Q: What does r²SCAN+rVV10 give for OsC$_{6}$N$_{4}$H$_{8}$Cl$_{4}$ [P$\bar{1}$, No. 2]?
A: The effective mass of electrons is 5.60 m0.

Task: estimate the r²SCAN+rVV10 result for Fr2Cd2Te3 [C2/m].
Answer: effective mass of electrons 0.38 m0

Task: estimate the r²SCAN+rVV10 result for the rubidium niobium bromide RbNbBr$_{6}$ [F$\bar{4}$3m, No. 216].
Answer: effective mass of electrons 1.50 m0

Q: What does r²SCAN+rVV10 give for the cesium samarium selenide CsSmSe$_{4}$ [P4/nbm, No. 125]?
A: The effective mass of electrons is 0.49 m0.

Task: estimate the r²SCAN+rVV10 result for Rb$_{2}$LiSbS$_{4}$ [Fddd, No. 70].
Answer: effective mass of electrons 0.62 m0

Task: estimate the DFT (r2SCAN) result for Zn$_{2}$O(SO$_{4}$) [C2/m, No. 12].
Answer: effective mass of electrons 0.44 m0

Q: What does DFT (r2SCAN) give for the potassium calcium zinc fluoride K$_{4}$CaZn$_{3}$F$_{12}$ [Im$\bar{3}$m, No. 229]?
A: The effective mass of electrons is 0.53 m0.

Q: What does r²SCAN+rVV10 give for the silver copper chloride AgCu$_{2}$Cl$_{6}$ [P$\bar{1}$, No. 2]?
A: The effective mass of electrons is 1.40 m0.

Task: estimate the r²SCAN+rVV10 result for GdSeBr [Pmmn].
Answer: effective mass of electrons 5.50 m0

Q: What does r²SCAN+rVV10 give for Sr$_{4}$SbAsI$_{2}$ [P2/m, No. 10]?
A: The effective mass of electrons is 0.42 m0.

Q: What does r²SCAN+rVV10 give for C$_{2}$H$_{3}$ClCuN [Pnma, No. 62]?
A: The effective mass of electrons is 1.40 m0.

Task: estimate the r²SCAN+U result for the calcium nickel iridium oxide Ca$_{2}$NiIrO$_{6}$ [C2/m, No. 12].
Answer: effective mass of electrons 2.40 m0

Task: estimate the r²SCAN+U result for the yttrium actinium molybdenum oxide YAc$_{2}$MoO$_{6}$ [P2$_{1}$/c, No. 14].
Answer: effective mass of electrons 2.10 m0

Q: What does r²SCAN+rVV10 give for SbP$_{2}$O$_{6}$F$_{2}$ [P$\bar{3}$, No. 147]?
A: The effective mass of electrons is 7.70 m0.

Q: What does r²SCAN+rVV10 give for C$_{14}$H$_{15}$N$_{3}$OS$_{2}$ [P$\bar{1}$, No. 2]?
A: The effective mass of electrons is 4.70 m0.

Task: estimate the DFT (r2SCAN) result for rhombohedral NaAsF$_{6}$.
Answer: effective mass of electrons 0.98 m0

Q: What does r²SCAN+rVV10 give for K$_{5}$CoO$_{2}$S [P4/mmm, No. 123]?
A: The effective mass of electrons is 0.95 m0.

Q: What does DFT (r2SCAN) give for the cadmium titanium oxide Cd$_{6}$TiO$_{8}$ [Fm$\bar{3}$m, No. 225]?
A: The effective mass of electrons is 0.24 m0.

Task: estimate the r²SCAN+rVV10 result for C$_{12}$H$_{32}$Cl$_{2}$MgN$_{4}$O$_{6}$ [P$\bar{1}$, No. 2].
Answer: effective mass of electrons 2.90 m0

Q: What does DFT (r2SCAN) give for Ra2CeO4 [Pbam]?
A: The effective mass of electrons is 48.00 m0.

Task: estimate the r²SCAN+rVV10 result for the barium titanium sulfide Ba$_{2}$TiS$_{4}$ [P2$_{1}$/c, No. 14].
Answer: effective mass of electrons 2.40 m0

Q: What does r²SCAN+rVV10 give for C15H14N2O [P-1]?
A: The effective mass of electrons is 2.80 m0.

Q: What does r²SCAN+rVV10 give for the cadmium beryllium telluride CdBeTe$_{2}$ [Pna2$_{1}$, No. 33]?
A: The effective mass of electrons is 0.40 m0.

Q: What does DFT (r2SCAN) give for SmScGe$_{2}$O$_{7}$ [C2, No. 5]?
A: The effective mass of electrons is 0.49 m0.

Task: estimate the r²SCAN+rVV10 result for the sodium indium aluminum bromide NaInAl$_{2}$Br$_{8}$ [P$\bar{3}$m1, No. 164].
Answer: effective mass of electrons 0.47 m0

Task: estimate the r²SCAN+rVV10 result for the francium potassium ytterbium chloride Fr$_{2}$KYbCl$_{6}$ [Fm$\bar{3}$m, No. 225].
Answer: effective mass of electrons 33.00 m0

Q: What does r²SCAN+rVV10 give for the rubidium gold tantalum sulfide Rb$_{2}$AuTaS$_{4}$ [Fddd, No. 70]?
A: The effective mass of electrons is 1.50 m0.

Q: What does r²SCAN+rVV10 give for the silver plutonium bromide AgPuBr$_{5}$ [C2/c, No. 15]?
A: The effective mass of electrons is 8.90 m0.

Q: What does r²SCAN+rVV10 give for TlTaOI4 [C2]?
A: The effective mass of electrons is 0.65 m0.

Q: What does r²SCAN+rVV10 give for C$_{12}$H$_{8}$F$_{2}$N$_{2}$O$_{2}$ [P$\bar{1}$, No. 2]?
A: The effective mass of electrons is 7.60 m0.

Task: estimate the r²SCAN+rVV10 result for C$_{9}$H$_{10}$N$_{2}$O$_{5}$ [P$\bar{1}$, No. 2].
Answer: effective mass of electrons 3.70 m0

Task: estimate the DFT (r2SCAN) result for the potassium calcium rhodium hydride KCaRhH$_{6}$ [F$\bar{4}$3m, No. 216].
Answer: effective mass of electrons 0.60 m0